First-principles data

- Zr4Co2In5 (space group P2/m), (10-1) surface: PET-MAD, on structures that it relaxed and DFT didn't (remark: on (10−1), next to In and Zr) barrier to splitting gaseous N2 by a learned potential, which relaxed the structures 1.42 eV, barrier to splitting adsorbed N2 by a learned potential, which relaxed the structures 1.79 eV, transition-state energy for splitting N2 by a learned potential, which relaxed the structures 1.42 eV, energy of N2's fragments side by side by a learned potential, which relaxed the structures 0.48 eV